crystal  space group  system  theory  remark  result
Al$_{3}$P$_{2}$As  Imm2, no. 44  +1% uniaxial strain along [001]  r2SCAN meta-GGA  -  calculated bandgap energy 1.77 eV
ordered Mg$_{0.875}$Zn$_{0.125}$O  Cmmm, no. 65  -0.75% uniaxial strain along [100]  DFT-LDA  doubtful  direction-averaged hole mass m$_{h}$ (harmonic mean) 1.764 m_e
palladium(II) selenide  P4$_{2}$/m, no. 84  -  DFT-LDA  doubtful  density of electronic states g(E) within roughly 0.4 eV on either side of the Fermi level 0.250 states/eV per atom
AgCrS2  R3m  -0.75% uniaxial strain along [1-100]  DFT (PBE)  -  net magnetic moment μ 0.75 Bohr magnetons per atom
SnSi$_{2}$CGe$_{2}$  P3m1, no. 156  at 4 GPa  rev-vdW-DF2  -  a 3.161 angstrom; c 12.11 angstrom; density 5.262 g/cc; avg. NN distance r$_{NN}$ 2.220 angstrom; minimum first-shell distance around Si 1.879 angstrom; longest Si–neighbour distance in the first coordination sphere 2.417 angstrom
Cu$_{2}$SbNi$_{3}$O$_{8}$  P6$_{3}$mc, no. 186  -  PBE+U  -  net magnetic moment μ 0.21 Bohr magnetons per atom
edgarbaileyite (Hg$_{6}$Si$_{2}$O$_{7}$)  -  -  HSE06@PBE  -  calculated bandgap energy 2.08 eV
ordered Mg$_{0.25}$Cd$_{0.5}$Zn$_{0.25}$O  Amm2, no. 38  -3.6% biaxial strain in the (001) plane, other dimensions held  DFT (PBEsol)  -  avg. NN distance r$_{NN}$ 1.982 angstrom; minimum first-shell distance around O 1.926 angstrom; longest O–neighbour distance in the first coordination sphere 2.147 angstrom
Fe$_{2}$SbTe  P$\bar{6}$m2, no. 187  +0.8% uniaxial strain along [0001]  DFT (PBEsol)  -  net magnetic moment μ 0.57 Bohr magnetons per atom
ordered SrZr$_{0.5}$Ti$_{0.5}$O$_{3}$  Amm2, no. 38  started as Amm2  DFT (PBE)  doubtful  direction-averaged hole mass m$_{h}$ (harmonic mean) 1.431 m_e
ordered Rb$_{0.5}$Li$_{0.5}$F  C2/c, no. 15  +1% uniaxial strain along [100]  DFT (PBE)  doubtful  direction-averaged hole mass m$_{h}$ (harmonic mean) 6.993 m_e
Co$_{3}$NiSiPb  P3m1, no. 156  -0.5% uniaxial strain along [0001]  MACE-MPA-0 (machine-learned potential)  -  elastic strain energy 0.015 meV/atom; stress along the uniaxial loading direction (positive for tension) -0.063 GPa